| Compound | Symmetry | Case | Method | N(E) within ~0.4 eV of E$_{F}$ [states/eV per atom] |
|---|---|---|---|---|
| SrMg2Ir4Si4 | I-42m | at 5 GPa | DFT-PBEsol | 0.367 |
| CaMoO$_{3}$ | I4/mcm | using the SrMoO$_{3}$ cell parameters | WC | 0.485 |